DFT results

Calculations on the (11-20) surface of Ga2BP3 (P3m1) (7.3 Å film) with HSE06 yield an electron affinity (EA) of 4.20 eV.

Calculations on a (101)-oriented film of Pt4AgCu5 (~8 Å thick ({501} of the parent tetragonal lattice), outermost Cu replaced by Ni) with HSE06 yield a magnetic moment of 0.09 μB per atom.

With HSE06, we obtain for Cs2NaNbOF5 (#107) a density of electronic states g(E) within roughly 0.4 eV on either side of the Fermi level of 0.279 states/eV per atom.

With r2SCAN, we obtain for substitutional calcium on the zinc site (Ca_Zn) in Zn2SiO4 (#122) (1 of 8 replaced) a cell parameter a of 7.085 Å, a lattice parameter c of 6.495 Å, a ⟨dNN⟩ (dopant site, 4-fold coordination) of 2.210 Å and a volumetric strain based on volume per atom of 2.857 %.

Calculations on substitutional selenium on the nitrogen site (Se_N) in Zr3TiN (#166) (1 of 7 replaced) with r2SCAN yield a density of electronic states g(E) within roughly 0.4 eV on either side of the Fermi level of 0.860 states/eV per atom.

Calculations on the (1 1 0) Rh2ZnGe surface (#225) (thickness t = 8.4 Å) with r2SCAN+D3(BJ)-ATM yield a density of electronic states g(E) within roughly 0.2 eV on either side of the Fermi level of 0.485 states/eV per atom.

Calculations on Mg4Sn3 (#71) with HSEsol yield a density of electronic states g(E) within roughly 0.2 eV on either side of the Fermi level of 0.345 states/eV per atom.

Calculations on MgLaZn (#189) with v2-sregTM yield a density of electronic states g(E) within roughly 0.2 eV on either side of the Fermi level of 0.943 states/eV per atom.

Calculations on ordered LaTe0.75S0.25 (#166) with BEEF-vdW yield a density of electronic states g(E) within roughly 0.4 eV on either side of the Fermi level of 0.791 states/eV per atom.

With LDA, we obtain for Pd2AuTe6 (#162) a density of electronic states g(E) within roughly 0.4 eV on either side of the Fermi level of 0.535 states/eV per atom.

With optPBE-vdW, we obtain for substitutional chromium on the indium site (Cr_In) in InGaZnO4 (#160) (1 of 4 replaced) a substitutional energy of -0.66 eV.

With PBEsol, we obtain for CrRu2 (C2/m) a minimum interatomic distance of 2.549 Å.